BLYP gives CdSnAsSb (R3m) (+4.5% uniaxial strain along [0001]) a volume of 36.0 Å^3/atom.

r2SCAN predicts that VCo3S4 (P-43m) has a volume of 16.6 Å^3/atom.